Relaxed structures from a DFT study of interstitial Cu in Zn4SeS3 (P-43m)

They can include metastable forms and reference structures, such as a clean host or a free molecule. Learned potentials proposed many of the starting structures, and made any amorphous part.

A periodic cell (CuS18Se6Zn24, charge +1), relaxed in r2SCAN with forces of up to 0.10 eV/Å left:
49
Lattice="-5.4591 -5.4591 5.4591 -5.4591 5.4591 5.4591 -5.4591 0 -10.9182" pbc="T T T"
Zn -6.903 1.4 -6.891
S -8.23 -2.718 -5.504
Se -5.472 0.015 -5.502
S -8.223 2.723 -5.494
Zn -9.635 -4.06 -4.09
Zn -6.883 -1.318 -4.09
Zn -9.548 1.4 -4.098
S -10.966 -2.721 -2.754
S -8.219 0.017 -2.751
S -2.745 0.001 -2.767
S -10.944 2.728 -2.77
S -5.478 2.721 -2.753
S -5.471 -2.719 -2.747
Zn -9.491 -1.453 -1.487
Zn -12.345 1.386 -1.487
Zn -4.015 -1.343 -1.369
Zn -6.871 1.4 -1.423
Zn -9.585 4 -1.386
Zn -6.881 -4.06 -1.342
S -8.222 -2.723 -0.013
Se -10.919 -0.025 -0.048
Se -5.49 -0.004 -0.024
S -8.199 2.728 -0.028
Zn -9.544 -4.063 1.385
Zn -12.339 -1.463 1.366
Zn -6.88 -1.401 1.381
Zn -1.434 -1.405 1.366
Zn -9.479 1.389 1.375
Zn -4.087 1.406 1.365
Cu -12.366 1.451 1.388
Zn -6.873 4.054 1.383
S -5.489 -2.745 2.692
S -13.682 -0.009 2.706
S -8.203 -0.009 2.712
S -2.75 0.002 2.688
S -5.482 2.721 2.7
Zn -6.887 -4.055 4.032
Zn -9.535 -1.407 4.028
Zn -4.144 -1.344 3.96
Zn -6.873 1.398 4.03
Zn -4.088 4.051 4.022
S -8.218 -2.737 5.425
Se -10.93 -0.018 5.437
Se -5.488 -0.007 5.439
S -8.207 2.711 5.432
Se -5.496 5.442 5.417
Zn -6.905 -1.403 6.817
Zn -9.543 1.395 6.831
S -8.222 -0.012 8.155

A periodic cell (CuS18Se6Zn24, charge +3), relaxed in r2SCAN with forces of up to 0.11 eV/Å left:
49
Lattice="-5.4591 -5.4591 5.4591 -5.4591 5.4591 5.4591 -5.4591 0 -10.9182" pbc="T T T"
S -8.152 -0.004 -8.211
Zn -6.834 1.385 -6.868
S -8.174 -2.679 -5.472
Se -5.423 0.005 -5.468
S -8.171 2.729 -5.467
Zn -12.3 -1.386 -4.051
Zn -9.511 1.383 -4.067
Zn -12.29 4.055 -4.065
Zn -9.531 -3.914 -4.021
Zn -6.817 -1.361 -4.045
S -10.874 2.749 -2.769
S -10.931 -2.709 -2.711
S -13.664 -0.008 -2.675
S -8.187 -0.013 -2.73
S -2.667 -0.03 -2.717
S -5.362 2.635 -2.667
Zn -12.271 1.543 -1.453
Zn -6.825 -4.02 -1.417
Zn -9.513 -1.403 -1.405
Zn -4.022 -1.404 -1.402
Zn -6.862 1.375 -1.392
Zn -9.507 4.07 -1.423
S -8.181 -2.735 -0.026
Cu -13.654 -0.187 -0.028
Se -16.274 -0.023 -0.03
Se -10.981 -0.01 0.001
Se -5.438 -0.034 -0.019
S -8.202 2.709 -0.042
Zn -4.013 1.37 1.348
Zn -6.879 4.05 1.348
Zn -9.438 -4.092 1.391
Zn -6.86 -1.398 1.371
Zn -9.505 1.445 1.422
Zn -12.172 -1.549 1.532
S -5.521 2.623 2.626
S -5.444 -2.707 2.705
S -13.604 -0.018 2.656
S -8.21 -0.028 2.689
S -10.897 2.744 2.723
Zn -4.186 3.891 3.892
Zn -6.822 -4.014 4.017
Zn -4.068 -1.361 4.018
Zn -9.466 -1.407 4.082
Zn -6.892 1.366 4.052
Se -10.898 -0.015 5.445
Se -5.459 -0.003 5.449
S -8.134 -2.744 5.468
S -8.156 2.727 5.458
Zn -9.53 1.444 6.843

A periodic cell (CuS18Se6Zn24, charge -1), relaxed in r2SCAN:
49
Lattice="-5.4591 -5.4591 5.4591 -5.4591 5.4591 5.4591 -5.4591 0 -10.9182" pbc="T T T"
Zn -6.943 1.388 -6.859
S -8.119 -2.766 -5.604
Se -5.428 0.038 -5.499
S -8.212 2.748 -5.491
Se -10.914 -0.003 -5.429
Zn -9.545 1.502 -4.064
Zn -9.7 -3.992 -3.978
Zn -6.901 -1.174 -4.044
Zn -4.078 1.376 -3.973
Cu -7.529 -3.346 -3.36
S -11.154 -2.704 -2.732
S -2.732 -0.025 -2.685
S -8.2 0.219 -2.726
S -10.955 2.757 -2.735
Zn -8.924 -2.002 -1.993
Zn -4.068 -1.428 -1.384
Zn -12.226 1.303 -1.4
Zn -6.855 1.495 -1.38
Zn -9.506 4.018 -1.415
Zn -6.938 -4.024 -1.19
Se -10.776 -0.122 -0.139
Se -5.488 -0.012 -0.011
Se -0.011 -0.003 0.008
S -8.18 2.756 0.032
S -8.202 -2.717 0.235
Zn -12.214 -1.402 1.292
Zn -9.508 1.3 1.313
Zn -1.426 -1.381 1.424
Zn -4.101 1.404 1.384
Zn -6.874 4.067 1.427
Zn -6.846 -1.366 1.485
S -10.897 -2.711 2.746
S -13.585 -0.162 2.681
S -2.79 -0.004 2.716
S -10.769 2.672 2.67
S -5.465 2.742 2.743
S -5.468 -2.734 2.768
S -8.16 0.031 2.776
Zn -9.523 -1.367 4.034
Zn -6.876 -4.067 4.076
Zn -4.073 -1.405 4.072
Zn -6.842 1.412 4.097
S -8.238 -2.733 5.428
Se -10.913 -0.003 5.49
S -8.19 2.732 5.488
Zn -6.957 -1.375 6.826
Zn -9.537 1.425 6.884
S -8.222 0.022 8.169
Zn -9.507 -1.376 9.504

A periodic cell (CuS18Se6Zn24, atomic moments summing to 0.6 μB), relaxed in r2SCAN with forces of up to 0.12 eV/Å left:
49
Lattice="-5.4591 -5.4591 5.4591 -5.4591 5.4591 5.4591 -5.4591 0 -10.9182" pbc="T T T"
Zn -6.84 -1.382 -9.534
Zn -6.877 1.38 -6.872
S -8.295 -2.649 -5.632
Se -5.505 -0.038 -5.463
S -8.223 2.716 -5.504
Zn -9.507 -4.029 -4.054
Zn -9.55 1.398 -4.106
Zn -6.927 -1.414 -4.048
S -10.963 -2.736 -2.76
S -2.706 0.04 -2.764
S -10.973 2.677 -2.757
S -5.476 2.71 -2.763
S -5.347 -2.654 -2.676
S -8.224 0.024 -2.748
Zn -6.908 -4.044 -1.457
Zn -9.509 -1.449 -1.489
Zn -12.401 1.383 -1.461
Zn -6.873 1.405 -1.421
Zn -3.947 -1.322 -1.347
Zn -9.608 3.923 -1.349
S -8.236 -2.742 -0.039
Se -10.941 -0.018 -0.026
Se -5.476 0.005 -0.023
S -8.192 2.693 0.019
Zn -6.902 -1.405 1.337
Zn -9.551 -4.085 1.366
Zn -12.364 -1.46 1.385
Zn -9.506 1.396 1.423
Zn -4.087 1.429 1.354
Cu -12.404 1.48 1.431
Zn -6.868 4.073 1.374
S -5.507 -2.735 2.638
S -8.201 -0.026 2.715
S -2.737 0.043 2.654
S -5.484 2.734 2.704
S -13.739 -0.154 2.774
Zn -4.158 -1.319 3.884
Zn -6.849 -4.039 4.038
Zn -9.555 -1.404 4.025
Zn -6.881 1.404 4.031
Zn -4.099 4.061 4.036
Se -5.451 -5.434 5.447
S -8.215 -2.724 5.409
Se -10.956 0.006 5.401
Se -5.49 -0.004 5.417
S -8.16 2.729 5.471
Zn -6.89 -1.408 6.811
Zn -9.545 1.393 6.802
S -8.237 -0.028 8.137

A periodic cell (CuS18Se6Zn24, charge +2, atomic moments summing to 0.8 μB), relaxed in r2SCAN with forces of up to 0.12 eV/Å left:
49
Lattice="-5.4591 -5.4591 5.4591 -5.4591 5.4591 5.4591 -5.4591 0 -10.9182" pbc="T T T"
Zn -6.909 1.403 -6.893
S -8.22 -2.721 -5.486
Se -5.472 0.023 -5.507
S -8.228 2.724 -5.499
Zn -9.657 -4.051 -4.092
Zn -6.887 -1.277 -4.087
Zn -9.55 1.407 -4.102
S -5.485 -2.721 -2.758
S -2.743 -0.003 -2.773
S -10.942 2.726 -2.772
S -10.966 -2.72 -2.744
S -8.226 0.025 -2.746
S -5.476 2.72 -2.747
Zn -9.485 -1.458 -1.487
Zn -12.348 1.395 -1.504
Zn -3.994 -1.333 -1.356
Zn -6.869 1.406 -1.42
Zn -9.594 3.996 -1.382
Zn -6.881 -4.05 -1.323
S -8.226 -2.723 -0.008
Se -10.925 -0.023 -0.041
Se -5.493 -0.013 -0.027
S -8.201 2.73 -0.034
Zn -9.544 -4.059 1.39
Zn -12.338 -1.483 1.366
Zn -6.885 -1.404 1.378
Zn -1.428 -1.41 1.371
Cu -12.36 1.442 1.384
Zn -9.457 1.399 1.38
Zn -4.082 1.404 1.367
Zn -6.88 4.05 1.375
S -5.489 -2.752 2.691
S -13.675 -0.004 2.698
S -8.203 -0.014 2.713
S -2.747 -0.007 2.686
S -5.485 2.715 2.691
Zn -4.159 -1.337 3.945
Zn -6.891 -4.055 4.031
Zn -9.526 -1.412 4.037
Zn -6.87 1.397 4.027
Zn -4.097 4.045 4.008
S -8.213 -2.741 5.429
Se -10.929 -0.02 5.435
Se -5.486 -0.013 5.442
S -8.203 2.704 5.431
Se -5.494 5.437 5.414
Zn -6.898 -1.408 6.825
Zn -9.541 1.396 6.83
S -8.223 -0.015 8.155

A periodic cell (CuS18Se6Zn24, charge +1), relaxed in r2SCAN with forces of up to 0.14 eV/Å left:
49
Lattice="-5.4591 -5.4591 5.4591 -5.4591 5.4591 5.4591 -5.4591 0 -10.9182" pbc="T T T"
Se -5.452 0 -10.906
Zn -6.839 -1.392 -9.5
S -8.162 -0.011 -8.158
Zn -9.515 -1.385 -6.838
Zn -6.854 1.42 -6.843
S -8.199 -2.732 -5.454
Se -5.453 0.011 -5.457
S -8.192 2.729 -5.455
Se -10.908 0.001 -5.435
Zn -9.538 -4.036 -4.057
Zn -6.883 -1.387 -4.108
Zn -12.323 -1.378 -4.048
Zn -4.114 1.333 -3.963
Zn -9.514 1.412 -4.048
S -10.935 -2.723 -2.731
S -13.652 0.008 -2.722
S -8.175 -0.003 -2.715
S -2.679 0.014 -2.723
S -10.923 2.719 -2.718
Zn -14.969 -1.385 -1.386
Zn -9.582 -1.372 -1.416
Zn -3.946 -1.378 -1.406
Zn -12.335 1.411 -1.398
Zn -6.878 1.446 -1.399
Zn -9.544 4.042 -1.393
Cu -6.46 -1.867 -0.975
S -8.264 -2.733 0.023
Se -10.937 0.016 0.015
Se -5.427 0.083 0.023
S -8.19 2.748 0.016
Zn -12.324 -1.412 1.387
Zn -9.448 1.34 1.369
Zn -6.833 4.041 1.411
Zn -6.852 -1.365 1.512
Zn -3.962 1.454 1.501
S -10.919 -2.712 2.74
S -13.694 -0.04 2.7
S -10.9 2.738 2.677
S -5.447 2.73 2.749
S -5.442 -2.723 2.751
S -8.183 0.014 2.781
Zn -6.831 -4.044 4.093
Zn -9.513 -1.412 4.078
Zn -12.389 1.198 4.082
Zn -6.827 1.413 4.099
S -8.18 -2.725 5.469
Se -10.892 -0.008 5.487
S -8.171 2.737 5.478
Zn -9.503 1.427 6.878

A periodic cell (CuS18Se6Zn24, atomic moments summing to 0.6 μB), relaxed in r2SCAN with forces of up to 0.24 eV/Å left:
49
Lattice="-5.4591 -5.4591 5.4591 -5.4591 5.4591 5.4591 -5.4591 0 -10.9182" pbc="T T T"
Zn -6.845 -1.354 -9.53
Zn -6.896 1.438 -6.892
Zn -9.523 -1.361 -6.842
S -8.275 2.864 -5.616
S -8.186 -2.714 -5.465
Se -5.458 0.028 -5.439
Se -10.875 0.063 -5.435
Zn -9.507 -4.032 -4.05
Zn -6.889 -1.434 -4.028
Zn -12.271 -1.33 -4.024
Zn -9.464 1.464 -4.03
Cu -6.88 1.48 -3.984
S -13.611 0.099 -2.763
S -10.934 -2.737 -2.723
S -5.438 -2.708 -2.718
S -2.68 -0.007 -2.695
S -10.908 2.768 -2.729
S -8.263 -0.119 -2.637
Zn -6.828 -4.032 -1.373
Zn -4.061 -1.36 -1.382
Zn -12.278 1.421 -1.376
Zn -6.875 1.478 -1.417
Zn -9.472 4.059 -1.447
Zn -9.573 -1.508 -1.306
Se -10.931 -0.007 0.038
Se -5.459 0.055 -0.012
S -8.198 2.77 0.006
S -8.153 -2.745 0.056
Zn -6.844 -1.339 1.403
Zn -9.511 1.413 1.403
Zn -4.043 1.432 1.399
Zn -6.838 4.092 1.374
Zn -9.435 -4.067 1.473
Zn -12.347 -1.414 1.454
S -5.459 -2.671 2.739
S -2.736 0.011 2.724
S -8.119 0.094 2.738
S -5.461 2.767 2.684
S -10.718 -2.626 2.826
S -13.636 0.047 2.753
Zn -6.86 -3.999 4.069
Zn -9.355 -1.28 4.15
Zn -6.805 1.473 4.079
Se -5.456 -5.407 5.454
S -8.123 -2.686 5.525
Se -10.878 0.05 5.479
S -8.174 2.782 5.458
Zn -9.508 1.487 6.865
Zn -9.58 -1.256 9.375

A periodic cell (CuS18Se6Zn24, atomic moments summing to 0.6 μB), relaxed in r2SCAN with forces of up to 0.10 eV/Å left:
49
Lattice="-5.4591 -5.4591 5.4591 -5.4591 5.4591 5.4591 -5.4591 0 -10.9182" pbc="T T T"
Zn -6.939 1.362 -6.897
S -8.195 -2.712 -5.63
Se -5.414 0.033 -5.538
S -8.223 2.682 -5.492
Se -10.804 -5.357 -5.357
Zn -6.816 -1.405 -4.305
Zn -9.554 1.375 -4.102
Zn -12.257 4.106 -4.103
Zn -9.256 -3.797 -3.812
S -10.942 2.682 -2.764
S -5.447 2.691 -2.755
S -11.081 -2.72 -2.747
S -8.192 0.038 -2.729
S -2.694 -0.012 -2.722
Cu -7.734 -2.216 -2.25
Zn -12.363 1.363 -1.488
Zn -9.795 -1.368 -1.383
Zn -4.027 -1.391 -1.392
Zn -6.857 1.404 -1.399
Zn -9.537 3.956 -1.422
S -8.209 -2.725 0.025
Se -11.008 0.047 0.046
Se -5.469 -0.017 -0.005
S -8.192 2.705 0.015
Zn -9.502 -4.105 1.419
Zn -12.342 -1.509 1.371
Zn -6.871 -1.405 1.4
Zn -9.496 1.37 1.398
Zn -4.082 1.409 1.39
Zn -6.861 4.028 1.413
S -5.491 -2.756 2.695
S -13.646 -0.169 2.725
S -8.191 -0.011 2.736
S -2.759 -0.022 2.673
S -10.87 2.733 2.732
S -5.462 2.729 2.751
Zn -9.514 -1.439 4.026
Zn -4.112 -1.397 3.97
Zn -6.801 -4.109 4.098
Zn -12.306 1.179 4.052
Zn -6.865 1.397 4.065
Zn -4.108 4.095 4.108
S -8.21 -2.77 5.416
Se -5.482 -0.041 5.434
Se -10.878 -0.056 5.479
S -8.162 2.748 5.463
Zn -6.948 -1.402 6.801
Zn -9.51 1.428 6.845
S -8.243 -0.028 8.155

A periodic cell (CuS18Se6Zn24, charge -1), relaxed in r2SCAN:
49
Lattice="-5.4591 -5.4591 5.4591 -5.4591 5.4591 5.4591 -5.4591 0 -10.9182" pbc="T T T"
Zn -7.024 -1.515 -9.33
Zn -9.329 -1.487 -7.033
Zn -6.838 1.511 -6.864
Zn -9.557 4.052 -6.81
Se -5.475 -0.001 -5.502
S -8.187 2.737 -5.426
S -8.172 -2.76 -5.336
Zn -9.563 -4.113 -4.077
Zn -9.504 1.359 -4.095
Zn -6.858 -1.381 -4.048
S -10.873 -2.713 -2.76
S -2.764 0.032 -2.796
S -5.483 -2.728 -2.748
S -8.162 0.015 -2.727
S -10.77 2.702 -2.7
S -13.552 -0.175 -2.639
Zn -4.087 -1.348 -1.492
Zn -6.871 -4.103 -1.432
Zn -9.511 -1.38 -1.447
Zn -6.851 1.416 -1.399
Zn -9.458 4.067 -1.391
Zn -12.24 1.417 -1.331
S -8.215 -2.736 -0.069
Se -0.089 -0.065 0.05
Se -10.872 -0.025 0.033
Se -5.449 0.024 -0.009
S -8.168 2.732 0.017
Zn -9.545 -4.044 1.341
Zn -6.947 -1.361 1.328
Zn -12.32 -1.406 1.405
Zn -9.518 1.429 1.402
Zn -4.063 1.518 1.363
Zn -6.859 4.096 1.398
S -10.913 -2.736 2.711
S -5.637 -2.722 2.655
S -13.65 -0.009 2.699
S -8.204 0.019 2.689
S -2.722 0.225 2.714
S -5.482 2.761 2.717
Zn -6.877 -4.108 4.046
Zn -9.506 -1.384 4.01
Zn -6.828 1.359 4.017
S -8.21 2.749 5.244
S -8.176 -2.699 5.395
Se -10.945 -0.052 5.392
Se -5.384 -0.054 5.367
Cu -10.171 2.011 6.145
Zn -6.812 -1.401 6.798
Zn -8.514 2.112 7.864

A periodic cell (CuS18Se6Zn24, charge -1), relaxed in r2SCAN:
49
Lattice="-5.4591 -5.4591 5.4591 -5.4591 5.4591 5.4591 -5.4591 0 -10.9182" pbc="T T T"
Zn -6.844 1.429 -6.816
Zn -9.519 3.937 -6.777
Zn -9.511 -1.426 -6.607
Se -10.962 0.033 -5.384
Se -5.47 -0.022 -5.432
S -8.153 2.696 -5.37
S -8.19 -2.746 -5.245
Zn -12.289 -1.513 -4.035
Zn -6.849 -1.392 -3.972
Zn -9.447 1.359 -3.989
Zn -12.099 3.985 -4.009
Zn -9.485 -4.122 -3.949
S -2.75 0.04 -2.751
S -10.877 -2.768 -2.686
S -5.454 -2.732 -2.7
S -13.619 -0.263 -2.658
S -10.71 2.724 -2.658
S -8.16 -0.014 -2.643
Zn -12.933 1.997 -1.994
Zn -4.079 -1.355 -1.446
Zn -6.845 1.425 -1.36
Zn -6.844 -4.021 -1.349
Zn -9.608 -1.326 -1.318
Zn -9.43 4.071 -1.312
Se -11.046 0.114 -0.085
S -8.238 -2.71 -0.01
Se -16.344 0.013 0.007
Se -5.458 0.012 0.028
S -8.161 2.714 0.076
Zn -9.548 -4.036 1.391
Zn -6.96 -1.361 1.387
Zn -12.243 -1.334 1.381
Zn -9.611 1.354 1.356
Zn -4.085 1.495 1.409
Zn -6.87 4.083 1.433
Cu -3.377 -2.05 2.125
S -10.918 -2.717 2.747
S -5.618 -2.66 2.727
S -8.255 0.022 2.728
S -2.774 0.152 2.729
S -13.582 -0.016 2.808
S -5.514 2.736 2.761
Zn -6.89 1.372 4.041
Zn -6.884 -4.077 4.07
Zn -9.538 -1.382 4.073
S -8.194 2.795 5.329
S -8.199 -2.725 5.428
Se -10.903 0.022 5.511
Zn -9.418 1.213 6.997

A periodic cell (CuS18Se6Zn24, atomic moments summing to 0.6 μB), relaxed in r2SCAN with forces of up to 0.17 eV/Å left:
49
Lattice="-5.4591 -5.4591 5.4591 -5.4591 5.4591 5.4591 -5.4591 0 -10.9182" pbc="T T T"
Zn -6.887 -1.404 -9.478
Zn -6.852 1.45 -6.874
Zn -9.536 4.029 -6.83
Se -5.471 -0.001 -5.498
S -8.178 -2.737 -5.435
S -8.185 2.717 -5.443
Zn -9.53 -4.072 -4.083
Zn -6.859 -1.379 -4.07
Zn -9.502 1.385 -4.065
S -10.891 -2.734 -2.756
S -5.479 -2.723 -2.755
S -2.748 0.025 -2.782
S -8.177 0.004 -2.734
S -10.868 2.714 -2.723
S -5.455 2.713 -2.75
S -13.528 -0.14 -2.619
Zn -6.878 -4.096 -1.45
Zn -4.099 -1.337 -1.478
Zn -9.506 -1.404 -1.438
Zn -6.861 1.413 -1.411
Zn -9.492 4.066 -1.407
Zn -12.205 1.371 -1.299
S -8.193 -2.739 -0.049
Se -5.454 0.028 -0.008
Se -0.028 -0.011 -0.011
S -8.184 2.732 -0.007
Se -10.85 -0.046 0.053
Zn -9.535 -4.049 1.348
Zn -6.92 -1.353 1.336
Zn -12.322 -1.416 1.406
Zn -9.504 1.431 1.408
Zn -4.058 1.463 1.382
Zn -6.869 4.08 1.384
S -5.545 -2.705 2.681
S -13.666 -0.011 2.684
S -8.193 0.015 2.711
S -2.73 0.083 2.71
S -5.471 2.751 2.713
Zn -6.888 -4.078 4.034
Zn -9.516 -1.395 4.017
Zn -4.014 -1.393 4.009
Zn -6.843 1.386 4.019
S -8.198 2.772 5.335
S -8.185 -2.713 5.42
Se -10.955 -0.044 5.39
Se -5.439 -0.004 5.429
Cu -10.177 1.993 6.14
Zn -6.825 -1.421 6.816
Zn -8.533 2.083 7.83

A periodic cell (CuS18Se6Zn24, charge +2, atomic moments summing to 0.8 μB), relaxed in r2SCAN:
49
Lattice="-5.4591 -5.4591 5.4591 -5.4591 5.4591 5.4591 -5.4591 0 -10.9182" pbc="T T T"
S -8.179 -0.012 -8.172
Zn -6.949 1.523 -6.953
Zn -9.529 -1.393 -6.846
S -8.203 -2.742 -5.472
Se -10.919 -0.004 -5.45
Se -5.515 0.03 -5.461
S -8.191 2.742 -5.44
Zn -9.531 -4.054 -4.069
Zn -9.521 1.397 -4.068
Zn -6.946 -1.421 -4.049
S -10.911 -2.715 -2.739
S -5.449 -2.711 -2.745
S -13.649 0 -2.72
S -8.211 0.004 -2.723
S -2.739 -0.001 -2.698
S -10.93 2.713 -2.74
Zn -6.793 1.337 -1.477
Zn -9.56 4.085 -1.522
Zn -6.873 -4.065 -1.405
Zn -14.959 -1.382 -1.382
Zn -9.535 -1.388 -1.393
Zn -12.33 1.397 -1.402
Zn -4.082 -1.423 -1.308
S -8.169 -2.712 -0.021
Se -10.932 -0.002 -0.006
Se -5.472 0.012 0.024
S -8.186 2.681 0.007
Cu -9.213 4.326 1.099
Zn -9.514 -3.905 1.398
Zn -12.321 -1.383 1.393
Zn -6.87 -1.388 1.414
Zn -1.415 -1.409 1.404
Zn -9.536 1.32 1.431
Zn -4.041 1.389 1.402
Zn -6.665 4.085 1.477
S -10.928 -2.698 2.74
S -5.447 -2.715 2.708
S -13.651 0.014 2.713
S -8.187 -0.013 2.752
S -5.422 2.693 2.772
Zn -6.764 -3.937 4.136
Zn -9.513 -1.394 4.077
Zn -6.86 1.386 4.08
Se -10.91 0.025 5.445
S -8.198 -2.723 5.471
S -8.18 2.716 5.467
Se -5.478 5.445 5.459
Zn -6.869 -1.379 6.862
Zn -9.505 1.397 6.865

A periodic cell (CuS18Se6Zn24, charge +2, atomic moments summing to 0.8 μB), relaxed in r2SCAN with forces of up to 0.12 eV/Å left:
49
Lattice="-5.4591 -5.4591 5.4591 -5.4591 5.4591 5.4591 -5.4591 0 -10.9182" pbc="T T T"
Zn -6.869 1.354 -6.871
S -8.177 -2.729 -5.458
S -8.237 2.655 -5.485
Se -10.927 -0.032 -5.437
Se -5.474 0.001 -5.426
Se -10.893 5.424 -5.42
Zn -9.573 -3.965 -4.118
Zn -12.305 -1.423 -4.028
Zn -6.872 -1.405 -4.045
Zn -9.55 1.364 -4.03
Zn -12.317 4.039 -4.036
S -10.923 -2.751 -2.694
S -5.456 -2.729 -2.719
S -8.207 -0.033 -2.72
S -2.723 -0.016 -2.686
S -10.929 2.705 -2.715
S -5.472 2.651 -2.707
Zn -9.536 -1.406 -1.392
Zn -4.074 -1.398 -1.374
Zn -6.907 1.312 -1.357
Zn -12.335 1.39 -1.401
Zn -9.596 4.014 -1.35
Zn -6.85 -3.913 -1.34
S -8.207 -2.701 0.043
Se -10.926 0.001 -0.003
Se -5.463 -0.023 0.032
S -8.198 2.708 0.019
Zn -12.396 -1.423 1.204
Zn -9.436 -4.136 1.365
Zn -6.845 -1.405 1.443
Zn -9.543 1.373 1.433
Zn -4.073 1.368 1.439
Zn -6.891 4.002 1.481
S -8.186 -0.003 2.748
S -2.737 -0.037 2.734
S -5.466 -2.755 2.757
S -13.679 -0.023 2.763
S -5.465 2.7 2.754
Cu -11.887 -1.035 3.657
Zn -6.834 -4.096 4.098
Zn -9.358 -1.405 4.147
Zn -4.07 -1.405 4.071
Zn -6.849 1.378 4.091
Zn -4.079 4.041 4.059
S -8.17 -2.786 5.511
Se -10.911 -0.002 5.547
S -8.178 2.734 5.451
Zn -9.404 1.505 6.953
S -8.199 -0.032 8.194

A periodic cell (CuS18Se6Zn24, charge +1), relaxed in r2SCAN with forces of up to 0.10 eV/Å left:
49
Lattice="-5.4591 -5.4591 5.4591 -5.4591 5.4591 5.4591 -5.4591 0 -10.9182" pbc="T T T"
S -8.195 -0.011 -8.18
Zn -6.882 1.397 -6.857
S -8.209 -2.735 -5.453
Se -5.485 -0.014 -5.462
S -8.215 2.716 -5.464
Zn -9.55 -4.06 -4.072
Zn -6.871 -1.417 -4.064
Zn -9.558 1.397 -4.075
Zn -4.032 1.239 -4.027
S -8.206 -0.001 -2.757
S -10.943 -2.744 -2.732
S -5.472 -2.723 -2.721
S -2.706 -0.043 -2.689
S -10.937 2.719 -2.732
S -5.481 2.712 -2.668
Zn -9.539 -1.396 -1.485
Zn -12.431 1.453 -1.489
Zn -4.065 -1.422 -1.371
Zn -9.554 4.037 -1.39
Zn -6.948 1.326 -1.339
S -8.137 -2.747 -0.004
Se -5.452 0.002 0.005
Se -10.967 0.062 -0.024
S -8.203 2.734 0.006
Cu -9.861 -1.763 1.074
Zn -12.433 -1.392 1.401
Zn -6.803 -1.395 1.431
Zn -1.419 -1.402 1.402
Zn -9.526 1.436 1.415
Zn -4.058 1.394 1.421
Zn -6.853 4.033 1.415
S -5.456 -2.742 2.749
S -13.698 -0.007 2.736
S -8.215 -0.02 2.726
S -5.471 2.705 2.735
Zn -12.279 1.324 3.987
Zn -6.857 -4.056 4.078
Zn -9.515 -1.402 4.127
Zn -4.069 -1.394 4.065
Zn -6.871 1.4 4.075
Zn -4.093 4.047 4.062
S -8.19 -2.748 5.476
Se -10.94 -0.003 5.48
Se -5.481 -0.017 5.457
S -8.202 2.712 5.473
Se -5.476 5.445 5.466
Zn -6.872 -1.407 6.861
Zn -9.534 1.397 6.867
S -8.222 -0.029 8.18

A periodic cell (CuS18Se6Zn24, charge +1), relaxed in r2SCAN with forces of up to 0.18 eV/Å left:
49
Lattice="-5.4591 -5.4591 5.4591 -5.4591 5.4591 5.4591 -5.4591 0 -10.9182" pbc="T T T"
S -8.162 -0.015 -8.16
Zn -9.501 -1.406 -6.836
Zn -6.845 1.404 -6.836
Se -10.91 0 -5.459
Se -5.455 -0.009 -5.454
S -8.181 -2.731 -5.445
S -8.185 2.725 -5.449
Se -10.9 5.453 -5.437
Zn -9.512 -4.045 -4.053
Zn -6.853 -1.403 -4.056
Zn -9.522 1.408 -4.056
Zn -12.254 -1.311 -3.951
Zn -12.301 4.056 -4.048
S -10.911 -2.736 -2.709
S -13.655 0.025 -2.7
S -8.203 -0.017 -2.741
S -2.713 0.005 -2.724
S -10.911 2.726 -2.722
Zn -6.844 -4.047 -1.4
Zn -14.963 -1.394 -1.379
Zn -9.519 -1.402 -1.388
Zn -4.042 -1.429 -1.416
Zn -12.307 1.418 -1.382
Zn -6.958 1.371 -1.405
Zn -9.526 4.063 -1.404
Cu -4.441 1.842 -0.974
S -8.174 -2.721 0
Se -5.471 -0.063 0.027
Se -10.911 -0.001 0.006
S -8.188 2.745 -0.001
Zn -9.492 -4.078 1.357
Zn -12.394 -1.319 1.365
Zn -9.529 1.426 1.383
Zn -6.84 4.047 1.396
Zn -6.917 -1.462 1.485
Zn -4.038 1.376 1.521
S -10.92 -2.723 2.682
S -5.434 -2.724 2.738
S -8.154 0.057 2.709
S -10.912 2.73 2.727
S -5.445 2.744 2.747
S -13.656 0.023 2.755
Zn -9.483 -1.235 4.033
Zn -6.796 -4.075 4.063
Zn -6.833 1.428 4.088
S -8.115 -2.707 5.473
Se -10.919 0.024 5.478
S -8.168 2.739 5.468
Zn -9.494 1.418 6.86

A periodic cell (CuS18Se6Zn24, atomic moments summing to 0.6 μB), relaxed in r2SCAN with forces of up to 0.10 eV/Å left:
49
Lattice="-5.4591 -5.4591 5.4591 -5.4591 5.4591 5.4591 -5.4591 0 -10.9182" pbc="T T T"
S -8.195 0.122 -8.155
Zn -9.552 -1.199 -6.804
Zn -6.829 1.462 -6.847
Zn -9.574 4.048 -6.773
Se -5.446 -0.015 -5.483
S -8.219 -2.783 -5.409
Se -10.965 0.05 -5.378
S -8.164 2.732 -5.433
Se -11.041 5.316 -5.324
Zn -9.575 -4.146 -4.065
Zn -6.829 -1.423 -4.082
Zn -12.327 -1.443 -4.027
Zn -9.426 1.382 -4.036
Zn -12.552 3.797 -3.8
S -10.877 -2.731 -2.728
S -13.675 -0.071 -2.679
S -8.131 -0.043 -2.724
S -2.718 0 -2.745
S -10.761 2.7 -2.689
S -5.439 2.685 -2.728
Cu -14.114 2.237 -2.252
Zn -4.065 -1.397 -1.466
Zn -6.844 -4.068 -1.431
Zn -9.457 -1.438 -1.412
Zn -12.088 1.351 -1.357
Zn -6.822 1.362 -1.379
Zn -9.432 4.062 -1.367
S -8.152 -2.768 -0.004
Se -10.85 -0.083 0.049
Se -5.41 -0.026 0.015
S -8.146 2.693 0.021
Zn -9.506 -4.084 1.383
Zn -12.314 -1.436 1.446
Zn -6.824 -1.438 1.385
Zn -9.474 1.373 1.412
Zn -4.044 1.453 1.392
Zn -6.862 4.032 1.433
S -8.155 -0.051 2.712
S -13.625 -0.007 2.728
S -10.903 2.698 2.697
S -5.447 2.731 2.734
S -5.483 -2.785 2.775
Zn -9.486 -1.44 4.028
Zn -6.841 1.38 3.998
Zn -6.836 -4.143 4.124
S -8.196 2.702 5.32
S -8.168 -2.734 5.443
Se -10.949 -0.077 5.405
Zn -9.516 1.335 6.639
